Computed values

When the (101) face of Mo4BSi in P4/mcc (slab thickness = 3.7 Å) is calculated with r²SCAN, the WF is 4.05 eV.

When intermetallic ScZrBi in P4/nmm is calculated with PBEsol, the ΔHf is -0.56 eV per atom.

We ran HSE06 on a neutral Mg-on-Ba antisite in BaMgAu in P31m (27-atom cell, from the pure elements) (remark: doubtful: it includes the strain energy of another functional's geometry) and found that its energy of formation is 0.57 eV.

We ran r²SCAN+D3(BJ)-ATM on V(Ba)[0] in barium gold oxide BaAu2O2 in I4_1/amd (30 atoms per supercell, pure elements as reference) and found that its energy of formation is 6.71 eV.

When Ga2TeS in Cm is calculated with r²SCAN+D3(BJ), the unit cell dimension a is 16.60 angstrom, the unit-cell parameter b is 3.863 angstrom and the c is 10.49 angstrom.

When the (11-20) face of rubidium gadolinium oxide RbGdO2 in R-3m (slab thickness = 5.3 Å) is calculated with HSE06, the ionization potential (IP) is 3.64 eV.

When In(Pt)[0] in intermetallic SrMg2PtIn in I4mm (25 atoms per supercell, pure elements as reference) is calculated with r²SCAN+SOC (remark: doubtful: it includes the strain energy of another functional's geometry), the energy of formation is 1.26 eV.

When intermetallic Ti3Ru in P4/mmm is calculated with PET-OMAD-S (machine-learned potential), the cell volume per atom is 15.3 Å3/atom.

We ran PET-OMat-S (machine-learned potential) on intermetallic Ti3VIn2 in Amm2 and found that its highest phonon frequency at q = 0 for the cell used in the calculation is 249.4 cm⁻¹ and its mixing enthalpy with respect to I4/mmm V2In and I4/mmm Ti2In is 32.84 meV atom⁻¹.

When Nb(Al) in Heusler TiCo2Al in Fm-3m (substituted fraction x = 1/8) is calculated with r²SCAN, the density of states within about 0.4 eV of the Fermi energy is 0.340 states/eV per atom, the spin polarization near the Fermi level is 87.55 %, the total magnetic moment per cell is 10 Bohr magnetons and the maximum local spin moment is 0.986 Bohr magnetons.

When Cl(Te) in CdHg2SeTe2 in I-4m2 (substituted fraction x = 1/10) is calculated with r²SCAN, the unit cell dimension a is 4.558 angstrom, the c is 19.39 angstrom, the doped-site bond distance d_avg, averaged over the 4 nearest neighbours is 3.048 angstrom and the volume change per atom is 0.492 %.

We ran PET-OMAD-S (machine-learned potential) on the (010) surface of Ag3GaAl2 in Pmmn (17.5 Å film) and found that its specific surface energy is 1.09 J/m^2.

When BaMn2Bi2 in P21/m is calculated with PBEsol (remark: not the ground state), the total magnetic moment per atom is 1.40 μB/atom.

When Hg(Zn) (site 3 of 3) in intermetallic Zn7Al in P-6m2 (substituted fraction x = 1/21) is calculated with r²SCAN (remark: doubtful: the k-mesh, or the interpolation on it, may be too coarse), the unit cell dimension a is 5.130 angstrom, the c is 5.542 angstrom, the doped-site bond distance d_avg, averaged over the 12 nearest neighbours is 2.986 angstrom and the volume change per atom is 7.966 %.

We ran HSE06 on Sn(Sb) (6-fold site) in a sheet of Bi2Sb2S3Se3 (substituted fraction x = 1/12) (remark: doubtful) and found that its ionization potential (IP) is 5.17 eV.

We ran HSE06 on Co substituting for S (site 1 of 3) in ZrS3 in P21/m (1 in 24) (remark: doubtful: it includes the strain energy of another functional's geometry) and found that its energy of substitution is 1.30 eV.

When V(Se)[0] in Pb2SeTe in I4_1/amd (32 atoms per supercell, pure elements as reference) is calculated with PET-OMat-S (machine-learned potential), the energy of formation is 2.23 eV.

When the copper mercury indium selenide CuHg2InSe4 in Cm is calculated with PBEsol, the ΔHf is -0.28 eV per atom.

We ran LDA on H(i)[0] in gold cobalt oxide AuCoO2 in P6_3/mmc (32 atoms per supercell, pure elements as reference) (remark: doubtful: it includes the strain energy of another functional's geometry) and found that its energy of formation is 0.37 eV.

When the (100) face of intermetallic BaPd2Ag4 in I4/mmm (slab thickness = 10.5 Å) is calculated with r²SCAN, the density of states within about 0.2 eV of the Fermi energy is 0.325 states/eV per atom.

We ran HSE06 on the (100) face of hafnium zirconium nitride Hf2ZrN in Cmmm (slab thickness = 4.8 Å) (remark: doubtful: it includes the strain energy of another functional's geometry) and found that its specific surface energy is 1.87 J/m^2.

When the (101) face of intermetallic Hf4TiZn5 in P4/mmm (slab thickness = 12.6 Å) is calculated with HSE06, the calculated band gap Eg is 0.00 eV.

We ran r²SCAN+SOC on Pd(Cu) in intermetallic Ti3WCu2 in P4/mmm (with 25% palladium) and found that its density of states within about 0.4 eV of the Fermi energy is 1.035 states/eV per atom.

When Mg3Nb2O7F in Cm (well-separated dopants) is calculated with r²SCAN, the total magnetic moment per cell is 1.998 Bohr magnetons and the maximum local spin moment is 0.675 Bohr magnetons.